Computed values

When ZnPd3 (space group No. 123) is calculated with DFT (r2SCAN), the spectral width of the hyperbolic region is 0.00 eV, the C* value in CIELAB colour space is 5, the perceptual lightness L* is 82, the CIELAB a* is 1, the yellowness (b*) is 5 and the smallest principal plasma frequency ħω_p is 5.40 eV.